When Be6Ga8AlSi6B3N24 [P1] is calculated with a calculation of effective masses (r2SCAN on HSE06's structure, without spin-orbit coupling), the holes' distance to the next band at their edge is 0.03 eV.

When SiC [Aem2] is calculated with a calculation of effective masses (r2SCAN on HSE06's structure, without spin-orbit coupling), the holes' distance to the next band at their edge is 0.03 eV.

We ran a calculation of effective masses (r2SCAN on HSE06's structure, without spin-orbit coupling) on Al₂(CN₂)₃ [R3̄c] and found that its holes' distance to the next band at their edge is 0.17 eV.

We ran a calculation of effective masses (r2SCAN on HSE06's structure, without spin-orbit coupling) on Si₁₁C₁₃ [P6₃cm] and found that its holes' distance to the next band at their edge is 0.00 eV.

We ran a calculation of effective masses (r2SCAN on HSE06's structure, without spin-orbit coupling) on Zn₂GaO₂N [Cmc2₁] and found that its holes' distance to the next band at their edge is 0.01 eV.

We ran r2SCAN+rVV10 on Mg₁₁CdZn₁₂O₂₄ [Pm] and found that its holes' distance to the next band at their edge is 0.04 eV.